When ordered Mg$_{0.6}$Hg$_{0.4}$Se [I$\bar{4}$m2] is calculated with strained cells' levels (r²SCAN, without spin-orbit coupling), the holes' deformation potential is 1.7 eV.

When 1T-SnSe$_{2}$ [P$\bar{3}$m1] (temperature: 900, bands: hse06, carriers: holes, doping: 19) is calculated with strained cells' levels (r²SCAN, without spin-orbit coupling), the holes' deformation potential is 2.8 eV.

We ran strained cells' levels (r²SCAN, without spin-orbit coupling) on FeB$_{2}$ [Pnma] and found that its holes' deformation potential is 0.8 eV.

When CuMgInTe$_{3}$ [C222$_{1}$] (temperature: 600, bands: hse06, carriers: holes, doping: 19) is calculated with strained cells' levels (r²SCAN, without spin-orbit coupling), the holes' deformation potential is 1.1 eV.

When Mg3ZnTe4 [P-43m] is calculated with strained cells' levels (r²SCAN, without spin-orbit coupling), the holes' deformation potential is 1.2 eV.

When pyrite-type CdSe$_{2}$ is calculated with strained cells' levels (r²SCAN, without spin-orbit coupling), the holes' deformation potential is 2.5 eV.

When Bi$_{2}$Si$_{3}$O$_{9}$ [P6$_{3}$/m] is calculated with strained cells' levels (r²SCAN, without spin-orbit coupling), the holes' deformation potential is 2.8 eV.

When Mg4TiN4 [P-1] is calculated with strained cells' levels (r²SCAN, without spin-orbit coupling), the holes' deformation potential is 2.6 eV.